Computed values

Co<sub>2</sub>CuGe (I4/mmm)
functional: DFT (r2SCAN)
nearest-neighbour bond length d(Co–Cu): 2.46 Å
nearest-neighbour bond length d(Co–Ge): 2.46 Å

Na4Tl3AgO8 (C2/m)
functional: DFT (r2SCAN)
nearest-neighbour bond length d(Ag–O): 2.04 Å
nearest-neighbour bond length d(Tl–O): 2.20 Å
nearest-neighbour bond length d(Na–O): 2.25 Å

Sc2ZrIn3 (P4/mmm)
functional: DFT (r2SCAN)
nearest-neighbour bond length d(Sc–In): 3.13 Å
nearest-neighbour bond length d(Zr–In): 3.15 Å

CeGdSe3 (Pnma)
functional: r2SCAN+rVV10
nearest-neighbour bond length d(Gd–Se): 2.89 Å
nearest-neighbour bond length d(Ce–Se): 2.95 Å

TiPdGe (Pnma)
functional: DFT (r2SCAN)
nearest-neighbour bond length d(Pd–Ge): 2.46 Å
nearest-neighbour bond length d(Ti–Ge): 2.65 Å

Rh<sub>2</sub>Pt<sub>5</sub>Cu<sub>2</sub> (C2/m)
functional: DFT (r2SCAN)
nearest-neighbour bond length d(Pt–Cu): 2.64 Å
nearest-neighbour bond length d(Rh–Cu): 2.66 Å

Cs<sub>5</sub>NpSe<sub>6</sub> (C2/m)
functional: r2SCAN+rVV10
nearest-neighbour bond length d(Np–Se): 2.69 Å
nearest-neighbour bond length d(Cs–Se): 3.49 Å

Sc<sub>9</sub>Se<sub>2</sub> (Cmc2<sub>1</sub>)
functional: DFT (r2SCAN)
nearest-neighbour bond length d(Sc–Se): 2.78 Å
nearest-neighbour Sc–Sc distance: 2.95 Å